Ge–O bond cleavage in GeH(SiH₃)₂-OH (a cluster model of SiGe) by HF together with H₃O⁺ in aqueous solution, 3 further explicit waters, etchant at 1 mol/L, its parts already together, associative path by PBE0-D3(BJ)/SMD//B3LYP-D4 (remark: this method missed its lab check) → ΔG‡(TS1) vs. separated reactants (Ge–F formation + H transfer, 25 °C) 16.7 kJ mol⁻¹, relative Gibbs energy of the intermediate adduct (25 °C, separated reactants taken as zero) 10.4 kJ mol⁻¹, Gibbs free energy of the product complex relative to the separated reactants at 25 °C 6.8 kJ mol⁻¹
P-doped AlN (P63mc, 2.78% of N sites substituted, 1.3×10²¹ cm⁻³), periodic array of neutral dopants, at the undoped r2SCAN lattice, no spin-orbit coupling by DFT-r2SCAN (remark: not checked against measurements) → CBM shift upon doping, with host-core alignment 0.012 eV, spectral weight retained by the conduction band edge 92 %, P character at the bottom of the conduction band 0.8 %
adsorbed AlH(CH₃)₂ splitting into adsorbed AlH(CH₃) and adsorbed CH₃ on the Al-terminated (100) facet of RuAl, precovered with 6.5 CH₃ nm⁻², 1.07 nm² cell by rev-vdW-DF2 (remark: the layer rearranges into a higher form than its reference, and a lower one may exist) → Al-C separation at the saddle point for the dissociating bond 3.55 angstrom, absolute value of the transition-state imaginary frequency, frozen slab 155 1/cm, net Bader charge of the adsorbate at the transition state -0.42 e, zero-point energy correction to the forward activation energy -0.07 eV
a free-standing (101) film of 6 cation layers cut from anatase (I41/amd) TiO2, 2×1 cell, bare, doped with 1 Si for Ti per 39 Å² cell, dopants in the second cation layer by one-shot HSE06 on r²SCAN+rVV10 orbitals and geometries (remark: not checked against measurements; one-shot gaps come out too wide in this compound; the k-mesh can miss a band edge) → electron affinity (E_vac − E_C), near-dopant face 4.22 eV, electron affinity (EA) at the face farther from the dopants 4.23 eV, calculated bandgap (counting any surface states) 4.15 eV
a Ga dangling bond (backed by three N) near the interface of Al2SiO5 on GaN(0001), 0.9 Å into the GaN from interface 1, the Ga face, (0001), of GaN against Al2SiO5, total charge 0, reaction: among the atoms of Ga• + H2, a step that breaks H-H and forms Ga-H by DFT-r2SCAN (remark: one path at one site in one model; a more direct path may be much lower; not checked against measurements) → barrier for the forward reaction 0.61 eV
reaction Cu(P(CH3)3)(Cp)* → Cu(P(CH3)3)* + (Cp)* on Al-terminated θ-CuAl2(001) precovered with 6.6 CH3 per nm², 1.83 nm² cell by harmonic transition-state theory on rev-vdW-DF2 (remark: this method missed its lab check on clean surfaces' barriers; the surface itself rearranges; the saddle has no imaginary mode on a rigid slab; the layer rearranges into a higher form than its reference, and a lower one may exist; may be too fast, as any rise to the separated fragments isn't counted) → log10 of the forward rate constant in s⁻¹ at 200 °C 5.3, log10 of the forward rate constant in s⁻¹ at 300 °C 6.2, log10 of the forward rate constant in s⁻¹ at 400 °C 6.8
single F adatom on the W(100) surface by RPBE (remark: not checked against measurements) → E_b of the adatom relative to the free atom (negative = bound) -5.291 eV
NbAs (I4₁md), unsupported 1.73-nm-thick nanosheet with (100) faces, made, 10 atomic layers, 300 K, current along [001] by PBEsol + non-self-consistent spin-orbit coupling on rescaled r²SCAN geometries (remark: not checked against measurements; functionals differ widely on its moments; very sensitive to the Fermi level) → width-normalized ballistic conductance at ΔE_F = -0.2 eV 2.19 G₀/nm, width-normalized ballistic conductance at ΔE_F = -0.1 eV 1.88 G₀/nm, width-normalized ballistic conductance at ΔE_F = +0.1 eV 3.34 G₀/nm, width-normalized ballistic conductance at ΔE_F = +0.2 eV 3.60 G₀/nm
amorphous InGaZnO_x (In/Ga/Zn molar ratio 2/1/2), Zn atom (bonded to 4 O at 1.91 to 2.03 Å), defect-free, quenched sample 7 by LAK on r²SCAN geometries (remark: such values missed their lab check; a learned potential made the glass) → zinc-67 quadrupolar coupling C_Q 28.4 MHz
the reaction CoCl2* → CoCl* + Cl* on Si-terminated CoSi2(111) precovered with 5.4 CH3 per nm², 1.12 nm² cell by optB88-vdW//rev-vdW-DF2 (remark: the same calculation in rev-vdW-DF2 missed its lab check on clean surfaces' barriers; the saddle has no imaginary mode on a rigid slab; the surface itself rearranges) → transition-state energy relative to the gas-phase reactant -3.41 eV, transition-state destabilization relative to the clean surface, both energies referenced to the gas (positive = less stable) -0.29 eV
splitting of H₂* into 2 H* on NiAl(110) terminated by both Al and Ni, with H precoverage of 14.9 per nm², 0.94 nm² cell by RPBE//rev-vdW-DF2 (remark: not checked against measurements; the layer rearranges into a higher form than its reference, and a lower one may exist) → surface reaction energy ΔE, each adsorbate in its own cell 0.05 eV
aqueous-phase oxidation of Ge(GeH₃)(SiH₃)(OH)-SiH₃ (a cluster representing SiGe) at the Ge-Si bond by the HO₂⁻ ion, 3 further explicit waters, etchant at 1 mol/L, multistep oxidation by ωB97M-V/C-PCM//B3LYP-D4 (remark: this method missed its lab check; the change with temperature is unreliable; ωB97M-V's barriers for Ge and SiGe are far above those from measured etch rates) → lg(k/s⁻¹) per bond from Eyring theory at 80 °C and c(etchant) = 1 mol/L 5.8